DFT results

Q: What does r2SCAN ΔSCF on r2SCAN+rVV10 geometries give for a surface Co atom (bonded to 9 Co, and to I of the adsorbate; level with the adsorbate-free surface's top heavy atom; one of 10 alike) beside reacted SiI4 (split into Si (on Co) and 4 × I (on Co)) on clean Co(0001) surface (adsorbed at an areal density of 1.19/nm²) (remark: its lab check passed, but had no case like this; other products may be lower; about the mean of a spin-split line)?
A: The Co 2p3/2 CLS relative to the substrate component is -0.11 eV, the ΔBE_initial(Co 2p3/2) vs. substrate peak is -0.13 eV and the final-state component of the Co 2p3/2 CLS (referenced to the substrate line) is 0.02 eV.